Compound & Space group & Method & Remark & Top optical phonon [cm-1] \\
\hline
BaAu$_{2}$Sn$_{2}$ & P2$_{1}$/m, no. 11 & PET-OMat-S (machine-learned potential) & without LO-TO splitting & 138 \\